DFT results

## AuPt (P-6m2, hexagonal), +0.75% biaxial strain in the (0001) plane
PBE results
⟨vF⟩: 7.036 10⁵ m/s

## AuPd3 (Pm-3m, cubic), on the lattice of Ag3Au
PBE results
remark: doubtful
⟨vF⟩: 2.251 10⁵ m/s

## SbSe3 (P4/mmm, tetragonal), +3.6% shear strain between [001] and [100]
r²SCAN results
remark: doubtful
⟨vF⟩: 10.79 10⁵ m/s

## δ-NbN
PBE results
⟨vF⟩: 8.937 10⁵ m/s

## rock salt TiN
PBE results
⟨vF⟩: 6.998 10⁵ m/s

## CuNaF2 (P4/mmm, tetragonal)
WC results
⟨vF⟩: 1.902 10⁵ m/s

## MoTaN2 (P4/mmm, tetragonal)
TPSS results
remark: doubtful
⟨vF⟩: 5.786 10⁵ m/s

## Sn2CdBa (Amm2, orthorhombic)
PBE results
remark: doubtful
⟨vF⟩: 6.024 10⁵ m/s

## NaTiNBr (R3m), +1.5% biaxial strain in the (0001) plane
SCAN results
⟨vF⟩: 2.444 10⁵ m/s
largest atomic spin magnetic moment: 0.848 Bohr magnetons

## Ta2SiGe (Pmmm)
r²SCAN results
remark: doubtful
⟨vF⟩: 7.667 10⁵ m/s

## Ga (C2/c, monoclinic)
WC results
remark: doubtful
⟨vF⟩: 13.81 10⁵ m/s

## B2 PdCu (Pm-3m, cubic), +1% biaxial strain in the (001) plane
revPBE results
⟨vF⟩: 3.702 10⁵ m/s
strain energy: 0.554 meV/atom